DFT results

formula	space group	system	method	remark	result
one Ni atom on free-standing monolayer 1H-MoTe2 with two Te vacancies, one in each face and as close as they can be	-	where it lands	r2SCAN+rVV10	this method missed its lab check	distance of the atom from the monolayer mid-plane 1.80 Å
AlMe2Cl adsorbed on GaN(0001), with NH2 on three in four of the top Ga atoms and NH3 on the rest	-	molecular adsorption, coverage 0.95 nm⁻²	r2SCAN+rVV10	not checked against measurements; the slab has an unscreened polarization field; counts from the monomer, though the vapour can be largely dimers	adsorption energy, negative when adsorption is favourable -1.40 eV
a free-standing (112) film of 8 cation layers cut from tetragonal (P42/nmc) HfO2	-	indexed on a 3.6 × 3.6 × 5.2 Å cell, 1×2 cell, bare	r2SCAN+rVV10	not checked against measurements; it may have no barrier to the lower form; only metastable; the k-mesh can miss a band edge	electron affinity measured from the bulk E_C to the mean of the two surface vacuum levels 2.02 eV
low-density a-InGaZnO₄ model with ρ = 5.24 g·cm⁻³	-	hydroxyl's H at interstitial H (charge -1; with two electrons trapped on metals)	DFT (r2SCAN)	such values missed their lab check, which had only other elements; a learned potential made the glass; some sites may ionize in a larger cell; some sites aren't minima in HSE06; most sites include a lasting rearrangement of the glass; most sites are probably less stable than at charge +1	size of the quadrupole coupling C_Q of ²H (mean over the 3 sites where its O is bonded to 3 In) 0.257 MHz; ²H quadrupole coupling e²qQ/h (C_Q), average magnitude over the 6 sites with the H-bearing O bonded to 1 In and 1 Ga 0.240 MHz; ²H quadrupole coupling e²qQ/h (C_Q), average magnitude over the 6 sites with the H-bearing O bonded to 1 In and 1 Zn 0.286 MHz; ²H quadrupole coupling e²qQ/h (C_Q), average magnitude over the 3 sites with the H-bearing O bonded to 1 In and 2 Zn 0.268 MHz
clean Cu(111)	-	ordered monolayer of the phosphonic acid C6H7O3P (R-PO(OH)2 → RPO3* + H2, R = phenyl), molecular coverage 5.21 nm⁻², 2 per periodic cell	r2SCAN+rVV10 on rev-vdW-DF2 geometries	not checked against measurements; includes a rearrangement of the surface; without spin, though the layer may be magnetic	energy of reaction per attached molecule starting from the unfunctionalised substrate and the gas (negative if downhill) -0.51 eV
baddeleyite (zirconia)	-	point defect Cr_Zr, net spin moment: 3 μB for charge -1, 4 μB for charge -2	HISS	the host also self-traps holes; such values missed their lab check	vertical photoluminescence energy for hole capture at charge -2 2.61 eV
gas-phase reaction SiCl(CH3)3 + SiH(OSiH3)3 → SiH(CH3)3 + SiCl(OSiH3)3	-	second reactant: a molecular model of a hydride; surface modeled: silica	PW6B95-D3(BJ)//ωB97X-D3(BJ)	not checked against measurements	enthalpy of reaction at 298 K 12.0 kJ mol⁻¹
amorphous Ta₂O₅ with 4.7 OH/nm²	-	reaction O-H* + Ru(EtCp)2 → O-Ru(EtCp)* + EtCpH (Ru(EtCp)2 = bis(ethylcyclopentadienyl)ruthenium) at a full inhibitor layer of acetic acid (bound by AcOH + OH* → C2H3O2* + H2O; 3.9 per nm²), less one molecule per cell,, 1.27 nm² supercell	ωB97M-V//r2SCAN+rVV10	not checked against measurements; one patch of a glass that a learned potential made; other bonds change too; the slab has a lower form	reaction energy to the adsorbed products, relative to the separated reactants 0.20 eV; ΔE, separated reactants → separated products 1.42 eV
an As dangling bond (backed by one As, one Ga and one In) with added F near the interface of Al2O3 on As-terminated In0.5Ga0.5As(001)	-	1.3 Å into the In0.5Ga0.5As from interface 2, the lower As-terminated (001) face of In0.5Ga0.5As against Al2O3	hybrid DFT (HSE06)	one site in one model; the passivant doesn't stay bonded at the defect; the defect moves or rebonds away from this site	net spin magnetic moment in charge state -2 0.00 Bohr magnetons; shortest interatomic distance from the F atom to a bonded neighbour, Al, charge state -2 1.697 Å; partial charge of the fluorine atom from intrinsic atomic orbitals, charge state -2 -0.60 e
tetragonal titanium trialuminide (TiAl₃)	I4/mmm	point defect Si_Al, most stable of the symmetry-inequivalent sites	RPBE on r2SCAN geometries	not checked against measurements	solution energy of Si relative to bulk Si and bulk Al -0.17 eV
cubic nickel monoaluminide (NiAl)	Pm3̄m	free-standing (111) slab, 0.74 nm thick,, 9 atomic layers, symmetric Al termination	PBEsol on rescaled r2SCAN geometries	this method missed its lab check on elements' work functions	work function Φ 4.38 eV
gaseous ZrCl(OMe)3	-	name: chlorotrimethoxozirconium	r2SCAN-D4//ωB97X-D3(BJ)	not checked against measurements; the ion is at best metastable; a dipole-bound anion wouldn't show in this basis	adiabatic electron affinity (AEA) 0.07 eV
a-Si₃N₄ with 4.3 NH₂/nm² and 4.3 NH/nm²	-	reaction N-H* + HfCl4 → N-HfCl3* + HCl at a full inhibitor layer of hexafluoroacetylacetone (enol) (bound by Hhfac + NH2* → C5HO2F6* + NH3; 1.7 per nm²), less one molecule per cell,, 1.16 nm² periodic slab, gas held at 10 Pa	transition-state theory on optB88-vdW//r2SCAN+rVV10	not checked against measurements; an unconfirmed saddle; its edge-sharing tetrahedra may be unusually reactive; one patch of a glass that a learned potential made; the slab has a lower form; with estimated vibrations	Arrhenius activation energy of the surface reaction starting from the adsorbed state at 250 °C 1.30 eV; base-10 logarithm of the unimolecular rate constant from the adsorbed state in s⁻¹ at 250 °C 0.5; log10 of the reaction probability at 250 °C -0.4
amorphous SiO₂ terminated with free OH groups at 1.4 per nm²	-	etch step (*O)3Si(OH) + HCl(g) → (*O)3SiCl + H2O(g) (HCl replacing OH), scission of the 1.62 Å bond at the Si with starting Si-O bonds of 1.62, 1.64, 1.64 and 1.66 Å, in-plane cell area 1.45 nm²	transition-state theory on HSE06-D3(BJ)//r2SCAN+rVV10	r2SCAN+rVV10 missed its lab check on barriers; one patch of a glass that a learned potential made; one site of one small amorphous model; other bonds change too; the surface is metastable, as it has a lower form	log₁₀[r(1 Torr, 25 °C)/s⁻¹] for reaction from the gas phase (r per free site) -12.8; log₁₀[r(1 Torr, 250 °C)/s⁻¹] for reaction from the gas phase (r per free site) -6.5; log₁₀[r(1 Torr, 600 °C)/s⁻¹] for reaction from the gas phase (r per free site) -3.1; decadic logarithm of the barrier-crossing rate constant in s⁻¹ from the adsorbed state at 25 °C -8.9; decadic logarithm of the barrier-crossing rate constant in s⁻¹ from the adsorbed state at 250 °C 0.0; decadic logarithm of the barrier-crossing rate constant in s⁻¹ from the adsorbed state at 600 °C 4.6
vapor-phase elimination of atomic O from RuOCl₄ to give RuCl₄	-	-	r2SCAN-D4//ωB97X-D3(BJ)	not checked against measurements; a ground state's spin is unsure	bond dissociation energy at 0 K 3.64 eV
missing O atom with 2 H atoms added, near the boundary of amorphous SiO₂ on amorphous InGaZnO₄	-	distance from interface 1 into the amorphous SiO₂: 1.6 Å	hybrid DFT (HSE06)	one site in one model; shallow levels aren't counted; the passivant doesn't stay bonded at the defect; includes a wider rearrangement of the stack; its depth differs with its charge	stable charge state q at E_F = E_V (amorphous InGaZnO₄) 4 e; equilibrium defect charge in the n-type limit, E_F = E_C of amorphous InGaZnO₄ 2 e
an O vacancy with added H near the interface of amorphous Al2O3 on amorphous InGaZnO4	-	0.6 Å into the amorphous Al2O3 from interface 1	DFT (r2SCAN)	one site in one model; shallow levels aren't counted; the passivant doesn't stay bonded at the defect; its depth differs with its charge	stable charge state q for any E_F in the a-InGaZnO₄ gap 3 e
formation of the CO⁺/Rh(C₂H₄)⁻ ion pair in electron collisions with free Rh(C₂H₄)(CO) molecules	-	-	B2GP-PLYP-D3(BJ)//ωB97X-D3(BJ)	not checked against measurements	thermochemical threshold E_th(0 K) 15.60 eV
an O vacancy in amorphous In-Ga-Zn oxide (In:Ga:Zn = 2:1:3)	-	mean over sites	HSE06 (relaxed in HSE06)	a learned potential made the glass; not checked against measurements	lowest single-hop migration barrier of the vacancy in charge state +2 0.55 eV
gas-phase reaction SiH3Cl → SiH2Cl + H	-	-	ωB97M(2)//PBE0-D3(BJ)	-	enthalpy of bond dissociation at 298 K 386.3 kJ mol⁻¹
polar orthorhombic (Pca21) Hf0.5Zr0.5O2	-	(001) film at +1% biaxial strain, one quasi-random Hf16Zr16O64 cell, single domain, axis 1 the long one and 3 along the polarization as counted from fluorite	DFT-PBEsol	not checked against measurements	effective thin-film piezoelectric coefficient d33,f (substrate-clamped, along the surface normal) -4.87 pm/V
H adatom on Br-precovered, Si-terminated Mo₃Si(110) (7.4 Br/nm²)	-	surface cell area 1.35 nm²	r2SCAN+rVV10//rev-vdW-DF2	the same calculation in rev-vdW-DF2 missed its lab check on clean surfaces	ΔE_form, H₂(g) reference -0.20 eV; ΔE_ads relative to the clean surface (positive = weaker adsorption) -0.05 eV
gaseous Mo(PF3)2⁺	-	sextet, cation of: bis(trifluorophosphine)molybdenum	B2GP-PLYP-D3(BJ)//ωB97X-D3(BJ)	the doublet is spin-contaminated, so the true gap may differ much; a ground state's spin is unsure	sextet-to-doublet electronic energy change 0.63 eV
orthorhombic Pd₂Ga	Pnma	r2SCAN-optimized geometry with lattice parameters b < a < c	PBEsol + Boltzmann transport with a constant relaxation time	the same calculation in r2SCAN missed its lab check on Hall coefficients for a constant mean free path	ordinary Hall coefficient for B ∥ a and ω_cτ ≪ 1 at 295 K (R_H < 0 for electrons) 1.95 ×10⁻¹⁰ m³/C; ordinary low-field Hall coefficient R_H for B ∥ b at 295 K (negative for electrons) 0.239 ×10⁻¹⁰ m³/C; low-field ordinary Hall coefficient R_H at 295 K for B ∥ c 3.06 ×10⁻¹⁰ m³/C; direction-averaged ordinary low-field Hall coefficient R_H at 295 K (negative for electrons) 1.75 ×10⁻¹⁰ m³/C
orthorhombic nickel germanide (NiGe)	Pnma	[010](101) slip, interplanar spacing at the slip plane 1.47 Å, lattice parameters b < a < c	PBEsol on r2SCAN geometries	not checked against measurements	γ_us (normal relaxation only) 1308 mJ/m²
amorphous GaZnO_x (Ga/Zn = 1/1)	-	O atom (bonded to 1 Ga and 2 Zn; 3.99 Å from the defect) at an O vacancy (charge +2; the missing O was bonded to 2 Ga and 1 Zn; nearest metals Ga at 1.9 Å, Ga at 2.0 Å, Zn at 2.2 Å, Zn at 3.1 Å and Ga at 3.2 Å)	DFT (r2SCAN)	not checked against measurements; a learned potential made the glass; without the cell's charged background, about 0.2 eV higher per unit of positive charge; with the core hole its sign may differ	initial-state O 1s core-level binding energy shift relative to the O average in the defect-free film 0.25 eV; initial-state oxygen 1s core-electron binding energy minus that of the same atom without the defect 0.32 eV
the gas-phase dissociation Me2SO2⁻ (in loosely held pieces) → CH3SO2⁻ + CH3	-	parent molecule: dimethyl sulfone	ωB97M-V//ωB97X-D3(BJ)	not checked against measurements; the ion is at best metastable; a dipole-bound anion wouldn't show in this basis	dissociation energy at 0 K 0.14 eV
wz-GaN:Be,Sn with 8.33% Be and 8.33% Sn as percentages of all cation sites	-	cell and ions relaxed to zero stress, single Ga₄₀Be₄Sn₄N₄₈ SQS cell	DFT-PBEsol	not checked against measurements	kt² 1.6 %
indium phosphide (InP)	-	point defect Pᵢ, lowest-energy structure taken separately for each charge	hybrid DFT (HSE06)	-	(0/−1) acceptor level above the valence band 1.28 eV; pressure coefficient of the (0/-1) charge transition level with respect to the valence band edge 0 meV/GPa; pressure coefficient of the (0/-1) transition level relative to the conduction band, as depth below the CBM 89 meV/GPa
(112̄0) 4H-SiC with a nitrided SiO₂ dielectric	-	Si atom (bonded to 4 C at 1.88 to 1.90 Å; 6.8 Å into the 4H-SiC from the interface) in a stack	hybrid DFT (HSE06)	one small model of the interface	ground-state IAO charge of Si 1.05 e
originally adsorbate-free amorphous Al₂O₃ following an uptake of 0.9 HF per nm²	-	1.11 nm² surface cell	HSE06//r2SCAN+rVV10	a rebuilt layer, which a real surface needn't reach; one patch of a glass that a learned potential made	VBM of the upper half of the slab vs. vacuum -8.28 eV; lowest unoccupied eigenvalue of the upper half of the slab, aligned to the vacuum level -2.82 eV
isolated system of one neutral fluorine atom and one neutral tin atom	-	lowest state found, impact parameter b = 0, vs. E_cm	scalar-relativistic Hartree-Fock	not checked against measurements	minimum interatomic separation R_min in a collision at 1 eV 1.522 Å; minimum interatomic separation R_min in a collision at 3 eV 1.467 Å; minimum interatomic separation R_min in a collision at 10 eV 1.343 Å; minimum interatomic separation R_min in a collision at 30 eV 1.176 Å; minimum interatomic separation R_min in a collision at 100 eV 0.941 Å; minimum interatomic separation R_min in a collision at 300 eV 0.701 Å